Calculated properties

* Cd2S3SeZn2 in Cmm2, +3.6% uniaxial strain along [010]: GGA-PBEsol calculated smallest direct gap 1.054 eV
* AgMg6Sn in P4/mmm: r²SCAN formation energy -0.10 eV per atom
* Mn2Sb2Sr in P-3m1, -2% biaxial strain in the (0001) plane: r²SCAN (remark: not the ground state; doubtful: it relaxed to a cell whose proportions differ from the given one's by over 8%) volume 28.3 Å³ per atom
* NbPt3 in Pm-3m: MACE-MPA-0 (machine-learned potential) formation energy -0.50 eV per atom
* Cu2ILa2 in P-6m2, on the lattice of La2Ni2I: r²SCAN density of states within about 0.2 eV of the Fermi level 0.645 states/eV per atom, Drude plasma energy (mean over directions) 2.590 eV, Drude plasma energy (in the basal plane) 3.054 eV, resistivity times mean free path, ρλ (mean over directions) 24.17 10⁻¹⁶ Ω m², resistivity times mean free path, ρλ (in the basal plane) 17.93 10⁻¹⁶ Ω m²
* CsRb2KF4 in Imm2: HSE (remark: doubtful) hole mass (harmonic mean over directions) 3.740 m_e
* Cd5Se4Te4Zn3 in R3m: HSEsol calculated smallest direct gap 0.754 eV
* YPt3P in I4mm: GGA-PBEsol volume 17.0 Å³ per atom
* SnS2 (tin disulfide) in R-3m, +1.6% biaxial strain in the (0001) plane: rVV10 lowest optical phonon at the zone centre (negative if imaginary) 25.87 cm⁻¹
* CuGe2La2Pd in P-6m2, at 1.5 GPa: HSE volume 22.4 Å³ per atom
* Mo5Sb2Ti in P-4m2: r²SCAN density 9.714 g/cm³, mean distance to the nearest neighbour 2.606 Å, lattice constant a 5.111 Å, lattice constant c 5.047 Å, mean distance from the Mo site to its 14 nearest neighbours 2.957 Å
* Cl6CsLiSn in P312: HSE06+BSE binding energy of the lowest direct exciton 2.241 eV, energy of the lowest bright exciton 2.857 eV
* Al2As3In3N2 in R3m: r²SCAN lowest optical phonon at the zone centre (negative if imaginary) 33.12 cm⁻¹
* CdHgSTe in R3m: Stillinger-Weber (force field) lowest optical phonon at the zone centre (negative if imaginary) 32.69 cm⁻¹
* Pd2ReTi3 in P4/mmm: r2SCAN+rVV10 density of states within about 0.2 eV of the Fermi level 0.912 states/eV per atom
* GeInNi in F-43m: WC density of states within about 0.2 eV of the Fermi level 0.345 states/eV per atom, mean Fermi velocity 8.998 10⁵ m/s
* Al2PtRu3Ti2 in P4/mmm: optB88-vdW formation energy -0.88 eV per atom
* TaTi3 in I4/mmm: RPA@r2SCAN formation energy 0.09 eV per atom
* AlCd3O6Sc in R3m, on the lattice of ScZn3AlO6: evGW0@PBEsol calculated smallest direct gap 2.486 eV
* ScAlN2 in P4/mmm, +1.6% biaxial strain in the (001) plane: GGA-PBEsol (remark: without LO-TO splitting) highest zone-center phonon frequency 641 cm⁻¹
* AlCu2GaSe4 in I-4: r²SCAN (remark: without LO-TO splitting) highest zone-center phonon frequency 348 cm⁻¹
* ordered In0.2Ga0.8P in R3m: GFN1-xTB (tight binding) volume 23.0 Å³ per atom
* Ag2F6GaIn in C2/m: DFT-LDA mean electron effective mass 0.74 electron masses
* Hg4SSe2Te in Pmm2: Stillinger-Weber (force field) shear modulus (Hill average) 17.50 GPa, Young's modulus (Hill average) 47.14 GPa, Poisson's ratio (Hill average) 0.347, longitudinal speed of sound in a polycrystal 3.030 km/s, transverse speed of sound in a polycrystal 1.468 km/s, elastic Debye temperature 160.6 K
* Cs3O2S2V in Imm2: r²SCAN (remark: doubtful: it relaxed to a cell whose proportions differ from the given one's by over 8%) volume 31.9 Å³ per atom
* GaAl2P3 in P3m1: GGA-PBEsol lattice constant a 3.861 Å, lattice constant c 9.455 Å, density 2.946 g/cm³, mean distance to the nearest neighbour 2.363 Å, shortest distance from Ga to its first shell of neighbours 2.359 Å, longest distance from Ga to its first shell of neighbours 2.363 Å
* CsInO8W2 in P-3m1, -3% biaxial strain in the (10-10) plane, other dimensions held: GGA-PBEsol static dielectric constant 5.7
* AuCo2Fe2Ti in Imm2, +2% biaxial strain in the (001) plane, other dimensions held: DFT-LDA (remark: doubtful) density of states within about 0.2 eV of the Fermi level 0.841 states/eV per atom, spin polarisation near the Fermi level -44.22 %, largest spin moment on one atom 2.309 μB
* BaBiBrMg in R-3m: r²SCAN mean electron effective mass 0.22 electron masses
* RhGaS in Pmn21: HISS calculated band gap 1.03 eV
* ordered PtSe1.5Te0.5 in P3m1: r2SCAN+D3(BJ) volume 21.7 Å³ per atom
* MgSSeTe2Zn3 in Pm: HSEsol calculated smallest direct gap 1.799 eV